Formula & Symmetry & expt. & Functional & Calculated band gap [eV] \\
\hline
Mg$_3$Sc & No. 225 & - & r2SCAN & 0.00 \\
niobium oxide trichloride & No. 136 & - & HSE06 & 3.54 \\
Sc3Au3Sb4 & I-43d & - & HSE06 & 0.82 \\
Rb2Te & P63/mmc & Rb2Te (phase not stated): band gap = 3.3 eV & HSE06 & 2.27 \\
Mg$_2$S$_8$ScTi$_3$ & No. 166 & - & HSE06 & 1.45 \\
ferric orthophosphate & No. 33 & - & HSE06 & 4.38 \\
As$_2$SiZr & No. 6 & - & HSE06 & 0.00 \\
NaNbO3 & R3c & NaNbO3 (Pbcm): band gap = 3.4 eV (approximate typical value) & HSE06 & 4.30 \\